Calculated properties

Formula  Symmetry  System  Method  Remark  Result
bixbyite In2O3  Ia-3  Zn on In's site next to a vacancy of O, charge +1, on the In site with 6 O at 2.13 to 2.23 Å, atom: O with 1 Zn at 2.08 Å and 3 In at 2.12 to 2.28 Å, 2.1 Å from the defect  r²SCAN ΔSCF  such values missed their lab check  core-level O 1s binding-energy shift (relative to the perfect crystal) 0.44 eV; initial-state part of the O 1s shift (relative to the perfect crystal) 0.58 eV; final-state (screening) part of the O 1s shift (relative to the perfect crystal) -0.14 eV
a-InGaZnO (In:Ga:Zn = 4:2:3)  -  O atom (neighbours Zn at 1.94 Å (which has 4 O), In at 2.05 Å (5 O), In at 2.16 Å (5 O)), quenched, defect-free, sample ID 1  r²SCAN ΔSCF  not checked against measurements; a learned potential made the glass  core-level O 1s binding-energy shift (relative to its element's mean in the defect-free film) -0.02 eV
a-InGaZnO (In:Ga:Zn = 10:1:1)  -  O atom (neighbours Ga at 1.90 Å (which has 4 O), In at 2.09 Å (5 O), In at 2.29 Å (6 O), In at 2.29 Å (4 O); 2.69 Å from the defect) at an O vacancy (charge 0; the missing O was bonded to 3 In; nearest metals In at 2.0 Å, In at 2.1 Å, In at 2.3 Å, In at 2.9 Å and Zn at 3.2 Å)  LAK ΔSCF on r²SCAN geometries  not checked against measurements; a learned potential made the glass; it may ionize in a larger cell  core-level O 1s binding-energy shift (relative to its element's mean in the defect-free film) 0.51 eV
(110)Si/SiO2 structure  -  O atom (bonded to 2 Si at 1.64 to 1.66 Å with an angle of 130°; 2.5 Å from the defect's centre; 0.9 Å into the amorphous SiO2 from the interface) at interstitial H (charge +1; 1.2 Å into the Si from the interface) in a stack  HSE06 ΔSCF  atoms' shifts narrowly missed their lab check; one small model of the interface; includes a wider rearrangement of the stack  core-level O 1s binding-energy shift (relative to the same atom without the defect) 0.98 eV